DFT results

c-indium sesquioxide, Pd_In, charge 0, spin 1/2, on the In site with 6 O at a mean 2.18 Å, about Ci symmetry, nucleus: In with 6 O at 2.14 to 2.24 Å, 3.35 Å from the atom with the most spin, mean of 2 alike, the higher in axial coupling's size of 2 such / HSE06 (remark: rough, as it's sensitive to the k-mesh; the isotropic part lacks core polarization) / isotropic hyperfine coupling constant a_iso for ¹¹⁵In: -31.9 MHz / anisotropic ¹¹⁵In hyperfine interaction constant b (A∥ = a + 2b): 1.02 MHz
indium(III) phosphide (InP), P_In–P_In center, charge +1, spin 1/2, about C1 symmetry, nucleus: In with 4 P at 2.54 to 2.61 Å, 6.35 Å from the atom with the most spin / r2SCAN on HSE06 geometries (remark: this charge is never the stable one; the isotropic part lacks core polarization; in a test radical the isotropic part was over 25% off the all-electron value) / isotropic hyperfine coupling constant a_iso for ¹¹⁵In: 113 MHz / anisotropic ¹¹⁵In hyperfine interaction constant b (A∥ = a + 2b): 5.58 MHz